Simulation summary

Within optB88-vdW//r2SCAN+rVV10, (cyclopentadienyl)tris(dimethylamido)hafnium adsorbed on a full inhibitor layer of pivalic acid (bound by tBuCOOH → C5H9O2* + ½ H2; 3.8 per nm²) on clean ruthenium (0001) surface (surface cell area 1.57 nm²) (remark: not checked against measurements) is found to have a molecular E_ads, negative for exothermic adsorption of -0.83 eV. Dicobalt hexacarbonyl tert-butylacetylene adsorbed on a-SiO2 with a surface OH coverage of 4.1 per nm² (surface cell area 1.45 nm²) was studied in r2SCAN+rVV10 (remark: not checked against measurements; one patch of a glass that a learned potential made; the slab has a lower form), where its molecular E_ads, negative for exothermic adsorption equals -1.11 eV. Within r2SCAN+rVV10, HfI4 adsorbed on a full inhibitor layer of acetic acid (bound by AcOH + NH2* → C2H3O2* + NH3; 4.3 per nm²) on a-Si3N4 surface bearing 4.3 NH2 groups and 4.3 NH groups per nm² (surface cell area 1.16 nm²) (remark: not checked against measurements; one patch of a glass that a learned potential made; the slab has a lower form) is found to have a molecular E_ads, negative for exothermic adsorption of -1.40 eV. Within rev-vdW-DF2//r2SCAN+rVV10, tetrakis(dimethylamido)hafnium adsorbed on W(110), with half a layer of O in threefold hollows (2×1) (1.13 nm² cell) (remark: not checked against measurements; the adsorbed molecule has a nearly broken bond) is found to have a molecular E_ads, negative for exothermic adsorption of -2.46 eV.